DFT results

pristine Mo(110) compared with an amorphous Si3N4 surface carrying 4.3 NH2 and 4.3 NH groups per nm², initial uptake of MoO2Br2 after the inhibitor aniline (100 Pa; a full layer wherever it stays), P_prec = 10 Pa
functional: transition-state theory on r2SCAN+rVV10 (no better than guessing on published processes)
remark: this method missed its lab check on sticking probabilities; first steps on ideal surfaces, not a film's selectivity; one patch of a glass that a learned potential made; the slab has a lower form; this approach missed its lab check on selectivity
log10 of the ratio of the uptake rate on Mo(110) to that on Si3N4 at 250 °C: -10.8
log10 of the ratio of the uptake rate on Mo(110) to that on Si3N4 at 400 °C: -9.5
log10 of the ratio of the uptake rate on Mo(110) to that on Si3N4 at 550 °C: -8.5